First-principles data

orthorhombic TaW₂Mo (010) [Immm, #71], 6.7 Å film
functional: r²SCAN+SOC
work function: 4.8 eV